{"formula": "clean Si(111)-2×2 with adatoms", "case": "band of the rock of SiH2 bonded to C and Si (mixed with the motion of the slab's own bonds; one mode per cell) at the reacting site after the step SiH3CH3(g) → SiH2CH3* + H* (at an adatom and the nearest rest atom (bare Si and bare Si)), 1.5 nm² cell", "xc": "r²SCAN+rVV10", "remark": "not checked against measurements; this method's intensities are noisy on Si and Ge, and weak ones by twofold or more; the product may have lower forms", "infrared intensity I_⊥ (per cell, field perpendicular to the surface plane) [km/mol]": 0.0}
{"formula": "amorphous SiO2 after drying (1.4 free OH/nm², with strained, exposed Si)", "case": "band of the Si-O stretch of OH bonded to Si (mixed with the motion of the slab's own bonds; 2 modes per cell), 1.5 nm² cell", "xc": "r²SCAN+rVV10", "remark": "not checked against measurements; one small patch, and a learned potential made the glass", "infrared intensity I_⊥ (per cell, field perpendicular to the surface plane) [km/mol]": 32}
{"formula": "β-Si3N4(0001) with 6.0 NH2 and 6.0 NH per nm²", "case": "band of the rock of NH2 bonded to Si (one mode per cell) at the reacting site after the step N-H* + SiMe2(NMe2)2 → N-SiMe2(NMe2)* + HNMe2, 1.5 nm² cell", "xc": "rev-vdW-DF2", "remark": "not checked against measurements; the product may have lower forms", "infrared intensity I_⊥ (per cell, field perpendicular to the surface plane) [km/mol]": 13}
{"formula": "NH2/H-terminated AlN(10-10) (one NH2 on each surface Al, one H on each surface N)", "case": "band of the Al-N stretch of NH2 bonded to Al (mixed with the motion of the slab's own bonds; one mode per cell) at the reacting site after the step N-H* + SiMe3(NMe2) → N-SiMe3* + HNMe2, 0.9 nm² cell", "xc": "r²SCAN+rVV10", "remark": "not checked against measurements; the product may have lower forms", "infrared intensity I_⊥ (per cell, field perpendicular to the surface plane) [km/mol]": 21}
{"formula": "dimerized 2×1 (100) surface of Si0.5Ge0.5 with one hydrogen atom chemisorbed on each dimer atom", "case": "band of the Si-H stretch of SiH bonded to two Ge and Si (one mode per cell) at the reacting site after the step Si-H* + Hf(NMe2)4 → Si-Hf(NMe2)3* + HNMe2, 1.2 nm² cell", "xc": "r²SCAN+rVV10", "remark": "not checked against measurements; this method's intensities are noisy on Si and Ge, and weak ones by twofold or more; one random arrangement of the alloy; the product may have lower forms", "infrared intensity I_⊥ (per cell, field perpendicular to the surface plane) [km/mol]": 21}
{"formula": "hydroxylated α-Al2O3(0001), with 15.3 bridging OH per nm²", "case": "band of the O-H stretch of OH bonded to two Al (one mode per cell) at the reacting site after the step O-H* + Hf(MeCp)2Me(OMe) → O-Hf(MeCp)2(OMe)* + CH4, 1.4 nm² cell", "xc": "GGA-PBEsol", "remark": "not checked against measurements; the product may have lower forms", "infrared intensity I_⊥ (per cell, field perpendicular to the surface plane) [km/mol]": 23}
{"formula": "hydroxylated monoclinic HfO2(-111), with 2.3 terminal OH and 2.3 bridging OH per nm²", "case": "band of the symmetric C-H stretch of CH2 bonded to C and S (one mode per cell) at the reacting site after the step OH* + EtSH → SEt* + H2O, 1.3 nm² cell", "xc": "rev-vdW-DF2", "remark": "not checked against measurements; the product may have lower forms", "infrared intensity I_⊥ (per cell, field perpendicular to the surface plane) [km/mol]": 2.8}